DFT results

Within r²SCAN+rVV10, the strontium lead chloride Sr4PbCl10 (I4/m, #87) is found to have an energy above the hull (EAH) of 13 meV per atom, a cohesive energy per atom of 4.23 eV per atom, a theoretical density of 3.61 g/cm³ and a DFT+SOC formation energy of -2.603 eV per atom.
Within r2SCAN, the ruthenium hafnium antimonide Ru2HfSb (P4/mmm, #123) is found to have a lightness (L*) of 75, a CIELAB a* (+ red, − green) of 1, a CIELAB yellow-blue coordinate b* of 0.00 and a metric chroma C*_ab of 1.
Within r2SCAN, the tantalum vanadium iron antimonide TaVFe2Sb2 (Pm, #6) is found to have a bulk modulus of 132 GPa.
the barium mercury zinc fluoride BaHg2ZnF8 (P2/m, #10) was studied in r2SCAN, where its cell volume per atom equals 15 A^3/atom.
Within r2SCAN, La2PtAl6 (P-3m1) is found to have an average net Bader charge per La atom of 1.17 e, an average net Bader charge per Pt atom of -3.41 e and an average net Bader charge per Al atom of 0.18 e.
SrPbBr4 (P2/m) was studied in r²SCAN shifted to the HSE06 gap + SOC, where its static refractive index n(0) equals 1.99, its ε_inf equals 3.96, its real part of the complex refractive index at 589 nm equals 2.08, its Δn (long-wavelength limit) equals 0.089, its birefringence (λ = 589 nm) equals 0.105 and its V-number equals 15.
Within r2SCAN, intermetallic MgNiRuSn (F-43m, #216) is found to have a real part of the dielectric function at 633 nm of -2.8 and an imaginary part of the dielectric function at 633 nm of 14.
the scandium tantalum nitride Sc2TaN3 (Pnma, #62) was studied in r2SCAN, where its Sc 3d electron count per atom (filled states) equals 1.5, its barycentre of the filled part of the Sc 3d band referenced to the Fermi energy equals -4.38 eV, its Ta 5d electron count per atom (filled states) equals 3.1, its barycentre of the filled part of the Ta 5d band referenced to the Fermi energy equals -4.61 eV, its N 2p electron count per atom (filled states) equals 4.2 and its barycentre of the filled part of the N 2p band referenced to the Fermi energy equals -5.18 eV.
Within r2SCAN, intermetallic Sr4Ca4Mg (I4/mmm, #139) is found to have a bulk modulus of 15 GPa.
Within r2SCAN, CsMoO2(NO3)3 (C2) is found to have a second-order elastic constant C11 of 20.0 GPa, a second-order elastic constant C12 of 6.7 GPa, a second-order elastic constant C13 of 5.7 GPa, a second-order elastic constant C22 of 16.5 GPa, a second-order elastic constant C23 of 10.6 GPa and a second-order elastic constant C33 of 24.1 GPa.
La6Rh3Te (P21/m) was studied in r2SCAN, where its average net Bader charge per La atom equals 1.21 e, its average net Bader charge per Rh atom equals -1.95 e and its average net Bader charge per Te atom equals -1.41 e.
SnSiP (Cmcm) was studied in r²SCAN+rVV10 (remark: metallic, and in good metals electrons carry most of the heat), where its B/G equals 2.04, its v_l equals 4.75 km/s, its shear wave velocity equals 2.59 km/s, its mean acoustic wave velocity equals 2.88 km/s, its Debye temperature equals 303 K and its minimum lattice contribution to the thermal conductivity equals 0.69 W m⁻¹ K⁻¹.